DFT results

According to rev-vdW-DF2, an ordered monolayer of the alkyne C8H6 (R-C≡CH → RCC* + ½ H2, R = phenyl) on bare Cu(111) (4.55 molecules per nm², 2 per cell) (remark: this kind of calculation missed its lab check) has a coating thickness t (highest atom of the surface before coating to highest atom of the monolayer, H ignored) of 6.1 Å.